Calculated properties

Formula & Space group & Method & Reflectivity (450 nm) [%] & Reflectivity (550 nm) [%] & Reflectivity (633 nm) [%] & Reflectivity (650 nm) [%] \\
\hline
Zr$_4$Al$_2$CN & No. 164 & DFT-r2SCAN & 50 & 47 & 47 & 47 \\
Zr10Ga6N & P-31m & DFT-r2SCAN & 44 & 48 & 51 & 50 \\
AgSb5 & Cmmm & r2SCAN+rVV10 & 84 & 82 & 81 & 81 \\
Pd$_9$Au$_2$In & No. 123 & DFT-r2SCAN & 57 & 63 & 67 & 67 \\
Pt5Ag3 & Amm2 & DFT-r2SCAN & 61 & 67 & 69 & 69 \\
Ta$_2$Co$_2$In & No. 127 & DFT-r2SCAN & 55 & 56 & 55 & 55 \\
Ba2Au4In2Al & I4/mmm & DFT-r2SCAN & 51 & 55 & 65 & 66 \\
SrCu$_2$SiP & No. 107 & DFT-r2SCAN & 39 & 39 & 40 & 40 \\
Mg$_4$PdPt$_2$Au & No. 166 & DFT-r2SCAN & 66 & 66 & 69 & 71 \\
TaFe$_4$Ag & No. 216 & DFT-r2SCAN & 49 & 60 & 57 & 57 \\
Sc2Fe3Ru & R-3m & DFT-r2SCAN & 55 & 56 & 63 & 64 \\
Y3Rh2B2N3 & I4/mmm & DFT-r2SCAN & 32 & 31 & 35 & 36 \\
TiCoCuIn & No. 216 & DFT-r2SCAN & 43 & 45 & 44 & 46 \\
LaZn$_9$In$_2$ & No. 166 & DFT-r2SCAN & 75 & 77 & 76 & 76 \\
Y$_6$AgSe$_5$ & No. 12 & DFT-r2SCAN & 28 & 47 & 59 & 59 \\
Mg$_2$NiIn$_2$ & No. 141 & DFT-r2SCAN & 67 & 67 & 68 & 68 \\
Sr3Ag7Ga2 & R-3m & DFT-r2SCAN & 69 & 74 & 77 & 77 \\
Zr$_3$PdPt$_2$In$_2$Ga & No. 38 & DFT-r2SCAN & 49 & 56 & 57 & 56 \\
Ca$_3$Y$_3$Pd$_4$ & No. 38 & DFT-r2SCAN & 45 & 56 & 57 & 58 \\
Sr$_3$Zn$_2$In & No. 65 & DFT-r2SCAN & 63 & 61 & 61 & 61 \\
Ag2PtBr5 & Cmcm & r2SCAN+rVV10 & 17 & 23 & 31 & 31 \\
Sr$_2$InGaN & No. 11 & r2SCAN+rVV10 & 43 & 39 & 42 & 43 \\
HfZrMo & No. 107 & DFT-r2SCAN & 51 & 49 & 48 & 50 \\
RhAsO$_4$ & No. 65 & DFT-r2SCAN & 24 & 26 & 23 & 23 \\
Sc$_4$GeSbTe$_2$ & No. 10 & DFT-r2SCAN & 37 & 39 & 43 & 43 \\
MnNiCuGa & No. 216 & DFT-r2SCAN & 44 & 46 & 51 & 52 \\
Y2IrP & Amm2 & DFT-r2SCAN & 49 & 51 & 45 & 44 \\
Sr$_3$Au$_2$Al$_4$ & No. 12 & DFT-r2SCAN & 33 & 62 & 72 & 73 \\
CsCl-type TbTl & - & DFT-r2SCAN & 62 & 64 & 62 & 63 \\
Y$_2$Pt$_3$AuSi$_4$ & No. 115 & DFT-r2SCAN & 39 & 39 & 47 & 49 \\
Th6Mn23-type Yb6Fe23 & Fm-3m & DFT-r2SCAN & 53 & 52 & 54 & 54 \\
Sc$_3$HfZr$_2$N$_6$ & No. 12 & DFT-r2SCAN & 8 & 67 & 85 & 87 \\